Simulation summary

V3CrSe8 [#164] | DFT-HSE06 (remark: doubtful: it includes the strain energy of another functional's geometry) | ΔH_mix relative to VSe2 (P-3m1) and CrSe2 (P-3m1): -6.017 meV per atom